{"formula": "hexagonal NbSnS2Se2", "sg": "P-6m2", "xc": "HSE06+D3(BJ)", "calculated band gap E_g [eV]": 0.0}
{"formula": "monoclinic Na3Au3H4F2", "sg": "Cm", "xc": "HISS", "calculated band gap E_g [eV]": 3.1}